Simulation summary

formula, system, method, remark, bond dissociation energy at 0 K [eV]
gas-phase dissociation GaMe3(PMe3) → GaMe2(PMe3) + CH3, -, r2SCAN-D4//ωB97X-D3(BJ), not checked against measurements, 2.95
removal of one fluorine atom from an isolated CF3OCHF2 molecule to leave CHF2OCF2, parent molecule: difluoromethyl trifluoromethyl ether, ωB97M-V//ωB97X-D3(BJ), not checked against measurements, 5.49